{"formula": "K2GeAs2", "sg": "Ibam", "case": "holes", "xc": "HSE06+SOC", "Seebeck coefficient at 300 K and a carrier concentration of 1e+18 cm⁻³ [μV K⁻¹]": 566, "Seebeck coefficient at 300 K and a carrier concentration of 1e+19 cm⁻³ [μV K⁻¹]": 369, "Seebeck coefficient at 300 K and a carrier concentration of 1e+20 cm⁻³ [μV K⁻¹]": 188, "Seebeck coefficient at 300 K and a carrier concentration of 1e+21 cm⁻³ [μV K⁻¹]": 69}
{"formula": "CaRh2O4 (calcium rhodium oxide)", "sg": "Pnma", "case": "electron transport", "xc": "r2SCAN+SOC", "remark": "The undoped crystal's own electrons and holes change the coefficient by 10 μV/K or more up to 10¹⁸ per cm³ at 900 K, and the second set's often at heavier doping and lower temperature too. Those values hang on the gap, and on giving electrons and holes the same relaxation time. r2SCAN usually makes a gap too narrow. HSE06 gives these bands a gap of 2.76 eV", "Seebeck coefficient at 300 K and a carrier concentration of 1e+18 cm⁻³ [μV K⁻¹]": -497, "Seebeck coefficient at 300 K and a carrier concentration of 1e+19 cm⁻³ [μV K⁻¹]": -301, "Seebeck coefficient at 300 K and a carrier concentration of 1e+20 cm⁻³ [μV K⁻¹]": -132, "Seebeck coefficient at 300 K and a carrier concentration of 1e+21 cm⁻³ [μV K⁻¹]": -85}
{"formula": "lead monosulfide", "sg": "Pnma", "case": "holes", "xc": "HSE06+SOC", "Seebeck coefficient at 300 K and a carrier concentration of 1e+18 cm⁻³ [μV K⁻¹]": 453, "Seebeck coefficient at 300 K and a carrier concentration of 1e+19 cm⁻³ [μV K⁻¹]": 263, "Seebeck coefficient at 300 K and a carrier concentration of 1e+20 cm⁻³ [μV K⁻¹]": 119, "Seebeck coefficient at 300 K and a carrier concentration of 1e+21 cm⁻³ [μV K⁻¹]": 52}
{"formula": "Te3Se4", "sg": "C2/m", "case": "electron transport", "xc": "HSE06+SOC", "Seebeck coefficient at 300 K and a carrier concentration of 1e+18 cm⁻³ [μV K⁻¹]": 1, "Seebeck coefficient at 300 K and a carrier concentration of 1e+19 cm⁻³ [μV K⁻¹]": 1, "Seebeck coefficient at 300 K and a carrier concentration of 1e+20 cm⁻³ [μV K⁻¹]": 2, "Seebeck coefficient at 300 K and a carrier concentration of 1e+21 cm⁻³ [μV K⁻¹]": 10}
{"formula": "Bi3W2SbO12", "sg": "P1", "case": "holes", "xc": "HSE06+SOC", "Seebeck coefficient at 300 K and a carrier concentration of 1e+18 cm⁻³ [μV K⁻¹]": 658, "Seebeck coefficient at 300 K and a carrier concentration of 1e+19 cm⁻³ [μV K⁻¹]": 460, "Seebeck coefficient at 300 K and a carrier concentration of 1e+20 cm⁻³ [μV K⁻¹]": 264, "Seebeck coefficient at 300 K and a carrier concentration of 1e+21 cm⁻³ [μV K⁻¹]": 84}
{"formula": "CaIn2", "sg": "P63/mmc", "case": "electrons", "xc": "r2SCAN+SOC", "remark": "The undoped crystal's own electrons and holes change the coefficient by 10 μV/K or more up to 10²¹ per cm³ at 300 K, up to 10²¹ at 600 K and up to 10²¹ at 900 K, and the second set's often at heavier doping and lower temperature too. Those values hang on the overlap, and on giving electrons and holes the same relaxation time. r2SCAN can close a real gap. HSE06 gives these bands no gap", "Seebeck coefficient at 300 K and a carrier concentration of 1e+18 cm⁻³ [μV K⁻¹]": -14, "Seebeck coefficient at 300 K and a carrier concentration of 1e+19 cm⁻³ [μV K⁻¹]": -14, "Seebeck coefficient at 300 K and a carrier concentration of 1e+20 cm⁻³ [μV K⁻¹]": -16, "Seebeck coefficient at 300 K and a carrier concentration of 1e+21 cm⁻³ [μV K⁻¹]": -22}
{"formula": "Ca2(SO3)(SO4)", "sg": "P-1", "case": "electrons", "xc": "r2SCAN+SOC", "Seebeck coefficient at 300 K and a carrier concentration of 1e+18 cm⁻³ [μV K⁻¹]": -636, "Seebeck coefficient at 300 K and a carrier concentration of 1e+19 cm⁻³ [μV K⁻¹]": -438, "Seebeck coefficient at 300 K and a carrier concentration of 1e+20 cm⁻³ [μV K⁻¹]": -246, "Seebeck coefficient at 300 K and a carrier concentration of 1e+21 cm⁻³ [μV K⁻¹]": -86}
{"formula": "SiAs4Se8", "sg": "F-43m", "case": "electron transport", "xc": "r2SCAN+SOC", "remark": "The undoped crystal's own electrons and holes change the coefficient by 10 μV/K or more up to 10¹⁹ per cm³ at 900 K, and the second set's often at heavier doping and lower temperature too. Those values hang on the gap, and on giving electrons and holes the same relaxation time. r2SCAN usually makes a gap too narrow. HSE06 gives these bands a gap of 0.98 eV", "Seebeck coefficient at 300 K and a carrier concentration of 1e+18 cm⁻³ [μV K⁻¹]": -422, "Seebeck coefficient at 300 K and a carrier concentration of 1e+19 cm⁻³ [μV K⁻¹]": -230, "Seebeck coefficient at 300 K and a carrier concentration of 1e+20 cm⁻³ [μV K⁻¹]": -80, "Seebeck coefficient at 300 K and a carrier concentration of 1e+21 cm⁻³ [μV K⁻¹]": -20}
{"formula": "ReO3-type aluminium trifluoride", "case": "holes", "xc": "r2SCAN+SOC", "Seebeck coefficient at 300 K and a carrier concentration of 1e+18 cm⁻³ [μV K⁻¹]": 800, "Seebeck coefficient at 300 K and a carrier concentration of 1e+19 cm⁻³ [μV K⁻¹]": 602, "Seebeck coefficient at 300 K and a carrier concentration of 1e+20 cm⁻³ [μV K⁻¹]": 404, "Seebeck coefficient at 300 K and a carrier concentration of 1e+21 cm⁻³ [μV K⁻¹]": 207}
{"formula": "BaAs2 (barium arsenide)", "sg": "Pc", "case": "holes", "xc": "HSE06+SOC", "Seebeck coefficient at 300 K and a carrier concentration of 1e+18 cm⁻³ [μV K⁻¹]": 640, "Seebeck coefficient at 300 K and a carrier concentration of 1e+19 cm⁻³ [μV K⁻¹]": 442, "Seebeck coefficient at 300 K and a carrier concentration of 1e+20 cm⁻³ [μV K⁻¹]": 251, "Seebeck coefficient at 300 K and a carrier concentration of 1e+21 cm⁻³ [μV K⁻¹]": 88}
{"formula": "rock-salt thulium monophosphide", "case": "electron transport", "xc": "r2SCAN+SOC", "remark": "The undoped crystal's own electrons and holes change the coefficient by 10 μV/K or more up to 10²⁰ per cm³ at 300 K, up to 10²¹ at 600 K and up to 10²¹ at 900 K, and the second set's often at heavier doping and lower temperature too. Those values hang on the overlap, and on giving electrons and holes the same relaxation time. r2SCAN can close a real gap. In the DFT code and without spin-orbit coupling, HSE06 gives these bands no gap", "Seebeck coefficient at 300 K and a carrier concentration of 1e+18 cm⁻³ [μV K⁻¹]": -5, "Seebeck coefficient at 300 K and a carrier concentration of 1e+19 cm⁻³ [μV K⁻¹]": -5, "Seebeck coefficient at 300 K and a carrier concentration of 1e+20 cm⁻³ [μV K⁻¹]": -6, "Seebeck coefficient at 300 K and a carrier concentration of 1e+21 cm⁻³ [μV K⁻¹]": -13}
{"formula": "Rb3Sb2Br9", "sg": "P-3m1", "case": "electron transport", "xc": "r2SCAN+SOC", "Seebeck coefficient at 300 K and a carrier concentration of 1e+18 cm⁻³ [μV K⁻¹]": -569, "Seebeck coefficient at 300 K and a carrier concentration of 1e+19 cm⁻³ [μV K⁻¹]": -372, "Seebeck coefficient at 300 K and a carrier concentration of 1e+20 cm⁻³ [μV K⁻¹]": -183, "Seebeck coefficient at 300 K and a carrier concentration of 1e+21 cm⁻³ [μV K⁻¹]": -34}
{"formula": "LaGaO3", "sg": "Imma", "case": "electrons", "xc": "r2SCAN+SOC", "Seebeck coefficient at 300 K and a carrier concentration of 1e+18 cm⁻³ [μV K⁻¹]": -388, "Seebeck coefficient at 300 K and a carrier concentration of 1e+19 cm⁻³ [μV K⁻¹]": -199, "Seebeck coefficient at 300 K and a carrier concentration of 1e+20 cm⁻³ [μV K⁻¹]": -61}
{"formula": "Sc4O4Se3", "sg": "Amm2", "case": "electron transport", "xc": "HSE06+SOC", "Seebeck coefficient at 300 K and a carrier concentration of 1e+18 cm⁻³ [μV K⁻¹]": -525, "Seebeck coefficient at 300 K and a carrier concentration of 1e+19 cm⁻³ [μV K⁻¹]": -328, "Seebeck coefficient at 300 K and a carrier concentration of 1e+20 cm⁻³ [μV K⁻¹]": -137, "Seebeck coefficient at 300 K and a carrier concentration of 1e+21 cm⁻³ [μV K⁻¹]": -21}
{"formula": "KHoS2 (potassium holmium sulfide)", "sg": "R-3m", "case": "electron transport", "xc": "HSE06", "Seebeck coefficient at 300 K and a carrier concentration of 1e+18 cm⁻³ [μV K⁻¹]": -531, "Seebeck coefficient at 300 K and a carrier concentration of 1e+19 cm⁻³ [μV K⁻¹]": -335, "Seebeck coefficient at 300 K and a carrier concentration of 1e+20 cm⁻³ [μV K⁻¹]": -152, "Seebeck coefficient at 300 K and a carrier concentration of 1e+21 cm⁻³ [μV K⁻¹]": -41}
{"formula": "barium disulfide", "sg": "C2/c", "case": "electron transport", "xc": "r2SCAN+SOC", "Seebeck coefficient at 300 K and a carrier concentration of 1e+18 cm⁻³ [μV K⁻¹]": -681, "Seebeck coefficient at 300 K and a carrier concentration of 1e+19 cm⁻³ [μV K⁻¹]": -484, "Seebeck coefficient at 300 K and a carrier concentration of 1e+20 cm⁻³ [μV K⁻¹]": -290, "Seebeck coefficient at 300 K and a carrier concentration of 1e+21 cm⁻³ [μV K⁻¹]": -108}
{"formula": "Li2BaMgP2O8", "sg": "P-3", "case": "holes", "xc": "r2SCAN+SOC", "Seebeck coefficient at 300 K and a carrier concentration of 1e+18 cm⁻³ [μV K⁻¹]": 763, "Seebeck coefficient at 300 K and a carrier concentration of 1e+19 cm⁻³ [μV K⁻¹]": 565, "Seebeck coefficient at 300 K and a carrier concentration of 1e+20 cm⁻³ [μV K⁻¹]": 370, "Seebeck coefficient at 300 K and a carrier concentration of 1e+21 cm⁻³ [μV K⁻¹]": 191}
{"formula": "skutterudite rhodium triantimonide", "case": "holes", "xc": "HSE06+SOC", "Seebeck coefficient at 300 K and a carrier concentration of 1e+18 cm⁻³ [μV K⁻¹]": 113, "Seebeck coefficient at 300 K and a carrier concentration of 1e+19 cm⁻³ [μV K⁻¹]": 51}
{"formula": "SrGaNbO5 (strontium gallium niobium oxide)", "sg": "C2/c", "case": "electron transport", "xc": "r2SCAN+SOC", "Seebeck coefficient at 300 K and a carrier concentration of 1e+18 cm⁻³ [μV K⁻¹]": -527, "Seebeck coefficient at 300 K and a carrier concentration of 1e+19 cm⁻³ [μV K⁻¹]": -332, "Seebeck coefficient at 300 K and a carrier concentration of 1e+20 cm⁻³ [μV K⁻¹]": -164, "Seebeck coefficient at 300 K and a carrier concentration of 1e+21 cm⁻³ [μV K⁻¹]": -85}
{"formula": "PtSnSe4", "sg": "C2/m", "case": "holes", "xc": "r2SCAN+SOC", "remark": "The undoped crystal's own electrons and holes change the coefficient by 10 μV/K or more up to 10¹⁹ per cm³ at 900 K, and the second set's often at heavier doping and lower temperature too. Those values hang on the gap, and on giving electrons and holes the same relaxation time. r2SCAN usually makes a gap too narrow. HSE06 gives these bands a gap of 0.99 eV", "Seebeck coefficient at 300 K and a carrier concentration of 1e+18 cm⁻³ [μV K⁻¹]": 413, "Seebeck coefficient at 300 K and a carrier concentration of 1e+19 cm⁻³ [μV K⁻¹]": 222, "Seebeck coefficient at 300 K and a carrier concentration of 1e+20 cm⁻³ [μV K⁻¹]": 75, "Seebeck coefficient at 300 K and a carrier concentration of 1e+21 cm⁻³ [μV K⁻¹]": 30}
{"formula": "BeCN2", "sg": "I-4m2", "case": "holes", "xc": "HSE06+SOC", "Seebeck coefficient at 300 K and a carrier concentration of 1e+18 cm⁻³ [μV K⁻¹]": 603, "Seebeck coefficient at 300 K and a carrier concentration of 1e+19 cm⁻³ [μV K⁻¹]": 405, "Seebeck coefficient at 300 K and a carrier concentration of 1e+20 cm⁻³ [μV K⁻¹]": 213, "Seebeck coefficient at 300 K and a carrier concentration of 1e+21 cm⁻³ [μV K⁻¹]": 64}
{"formula": "ordered Hg0.5Zn0.5S", "sg": "Pmn21", "case": "holes", "xc": "r2SCAN+SOC", "remark": "The undoped crystal's own electrons and holes change the coefficient by 10 μV/K or more up to 10¹⁸ per cm³ at 900 K, and the second set's often at heavier doping and lower temperature too. Those values hang on the gap, and on giving electrons and holes the same relaxation time. r2SCAN usually makes a gap too narrow. HSE06 gives these bands a gap of 1.48 eV", "Seebeck coefficient at 300 K and a carrier concentration of 1e+18 cm⁻³ [μV K⁻¹]": 539, "Seebeck coefficient at 300 K and a carrier concentration of 1e+19 cm⁻³ [μV K⁻¹]": 341, "Seebeck coefficient at 300 K and a carrier concentration of 1e+20 cm⁻³ [μV K⁻¹]": 150, "Seebeck coefficient at 300 K and a carrier concentration of 1e+21 cm⁻³ [μV K⁻¹]": 49}
{"formula": "scheelite-type LuVO4", "sg": "I41/a", "case": "holes", "xc": "HSE06+SOC", "Seebeck coefficient at 300 K and a carrier concentration of 1e+18 cm⁻³ [μV K⁻¹]": 726, "Seebeck coefficient at 300 K and a carrier concentration of 1e+19 cm⁻³ [μV K⁻¹]": 528, "Seebeck coefficient at 300 K and a carrier concentration of 1e+20 cm⁻³ [μV K⁻¹]": 332, "Seebeck coefficient at 300 K and a carrier concentration of 1e+21 cm⁻³ [μV K⁻¹]": 158}
{"formula": "elpasolite TbNaCs2Cl6", "case": "electron transport", "xc": "HSE06", "Seebeck coefficient at 300 K and a carrier concentration of 1e+18 cm⁻³ [μV K⁻¹]": -646, "Seebeck coefficient at 300 K and a carrier concentration of 1e+19 cm⁻³ [μV K⁻¹]": -448, "Seebeck coefficient at 300 K and a carrier concentration of 1e+20 cm⁻³ [μV K⁻¹]": -255, "Seebeck coefficient at 300 K and a carrier concentration of 1e+21 cm⁻³ [μV K⁻¹]": -100}
{"formula": "tetragonal lanthanum oxide fluoride", "case": "electron transport", "xc": "HSE06+SOC", "Seebeck coefficient at 300 K and a carrier concentration of 1e+18 cm⁻³ [μV K⁻¹]": -773, "Seebeck coefficient at 300 K and a carrier concentration of 1e+19 cm⁻³ [μV K⁻¹]": -575, "Seebeck coefficient at 300 K and a carrier concentration of 1e+20 cm⁻³ [μV K⁻¹]": -377, "Seebeck coefficient at 300 K and a carrier concentration of 1e+21 cm⁻³ [μV K⁻¹]": -180}
{"formula": "intermetallic SrZnSn", "sg": "P63/mmc", "case": "electron transport", "xc": "HSE06+SOC", "Seebeck coefficient at 300 K and a carrier concentration of 1e+18 cm⁻³ [μV K⁻¹]": -29, "Seebeck coefficient at 300 K and a carrier concentration of 1e+19 cm⁻³ [μV K⁻¹]": -32, "Seebeck coefficient at 300 K and a carrier concentration of 1e+20 cm⁻³ [μV K⁻¹]": -51, "Seebeck coefficient at 300 K and a carrier concentration of 1e+21 cm⁻³ [μV K⁻¹]": -64}
{"formula": "LaY2ScSe6 (lanthanum yttrium scandium selenide)", "sg": "R3", "case": "electron transport", "xc": "r2SCAN+SOC", "Seebeck coefficient at 300 K and a carrier concentration of 1e+18 cm⁻³ [μV K⁻¹]": -681, "Seebeck coefficient at 300 K and a carrier concentration of 1e+19 cm⁻³ [μV K⁻¹]": -483, "Seebeck coefficient at 300 K and a carrier concentration of 1e+20 cm⁻³ [μV K⁻¹]": -288, "Seebeck coefficient at 300 K and a carrier concentration of 1e+21 cm⁻³ [μV K⁻¹]": -113}
{"formula": "LaMg2NbN4 (lanthanum magnesium niobium nitride)", "sg": "Pmn21", "case": "electron transport", "xc": "r2SCAN+SOC", "Seebeck coefficient at 300 K and a carrier concentration of 1e+18 cm⁻³ [μV K⁻¹]": -454, "Seebeck coefficient at 300 K and a carrier concentration of 1e+19 cm⁻³ [μV K⁻¹]": -259, "Seebeck coefficient at 300 K and a carrier concentration of 1e+20 cm⁻³ [μV K⁻¹]": -94, "Seebeck coefficient at 300 K and a carrier concentration of 1e+21 cm⁻³ [μV K⁻¹]": -50}
{"formula": "bismuth oxysulphide", "sg": "P-3m1", "case": "electron transport", "xc": "HSE06+SOC", "Seebeck coefficient at 300 K and a carrier concentration of 1e+18 cm⁻³ [μV K⁻¹]": -412, "Seebeck coefficient at 300 K and a carrier concentration of 1e+19 cm⁻³ [μV K⁻¹]": -227, "Seebeck coefficient at 300 K and a carrier concentration of 1e+20 cm⁻³ [μV K⁻¹]": -142, "Seebeck coefficient at 300 K and a carrier concentration of 1e+21 cm⁻³ [μV K⁻¹]": -66}
{"formula": "cesium aluminum bromide", "sg": "Pnma", "case": "holes", "xc": "HSE06+SOC", "Seebeck coefficient at 300 K and a carrier concentration of 1e+18 cm⁻³ [μV K⁻¹]": 658, "Seebeck coefficient at 300 K and a carrier concentration of 1e+19 cm⁻³ [μV K⁻¹]": 460, "Seebeck coefficient at 300 K and a carrier concentration of 1e+20 cm⁻³ [μV K⁻¹]": 264, "Seebeck coefficient at 300 K and a carrier concentration of 1e+21 cm⁻³ [μV K⁻¹]": 89}
{"formula": "palmierite (lead potassium sulfate)", "case": "electron transport", "xc": "r2SCAN+SOC", "Seebeck coefficient at 300 K and a carrier concentration of 1e+18 cm⁻³ [μV K⁻¹]": -714, "Seebeck coefficient at 300 K and a carrier concentration of 1e+19 cm⁻³ [μV K⁻¹]": -516, "Seebeck coefficient at 300 K and a carrier concentration of 1e+20 cm⁻³ [μV K⁻¹]": -321, "Seebeck coefficient at 300 K and a carrier concentration of 1e+21 cm⁻³ [μV K⁻¹]": -145}
{"formula": "Ca5B3O9F", "sg": "Cm", "case": "holes", "xc": "HSE06+SOC", "Seebeck coefficient at 300 K and a carrier concentration of 1e+18 cm⁻³ [μV K⁻¹]": 705, "Seebeck coefficient at 300 K and a carrier concentration of 1e+19 cm⁻³ [μV K⁻¹]": 507, "Seebeck coefficient at 300 K and a carrier concentration of 1e+20 cm⁻³ [μV K⁻¹]": 311, "Seebeck coefficient at 300 K and a carrier concentration of 1e+21 cm⁻³ [μV K⁻¹]": 124}